When Sr₂GeSe₄ (P2₁/m) is calculated with r²SCAN, the highest Gamma-point phonon wavenumber of the calculated cell is 295.9 cm-1.
We ran HSE06+D3(BJ) on ScInO₂ClBr (Pmm2) and found that its highest Gamma-point phonon wavenumber of the calculated cell is 638.6 cm-1 and its energy of mixing ΔE_mix (reference states: Sc₂O₂ClBr and In₂O₂ClBr, both in space group Pmm2) is 35.67 meV/atom.
When Fe4SbAs (Imma) is calculated with SevenNet-l3i5 (machine-learned potential) (remark: doubtful: it relaxed to a cell whose proportions differ from the given one's by over 8%), the highest Gamma-point phonon wavenumber of the calculated cell is 269.1 cm-1 and the energy of mixing ΔE_mix (reference states: Fe₂As and Fe₂Sb, both in space group P4/nmm) is 8.237 meV/atom.
When LiScAgGa (I4̄m2) is calculated with r²SCAN, the highest Gamma-point phonon wavenumber of the calculated cell is 383.8 cm-1.
We ran BEEF-vdW on Ba₂TlTaO₆ (Fm3̄m) and found that its highest Gamma-point phonon wavenumber of the calculated cell is 763.6 cm-1.
When CsKNb2O6 (R3m) is calculated with optPBE-vdW, the highest Gamma-point phonon wavenumber of the calculated cell is 822.0 cm-1.
When Tl₂SBr₅Cl (I4mm) is calculated with r²SCAN, the highest Gamma-point phonon wavenumber of the calculated cell is 303.1 cm-1.
We ran PBEsol on In₃AsN₂ (Cmc2₁) and found that its highest Gamma-point phonon wavenumber of the calculated cell is 523.4 cm-1 and its energy of mixing ΔE_mix (reference states: InN and InAs, both in space group P63mc) is 70.72 meV/atom.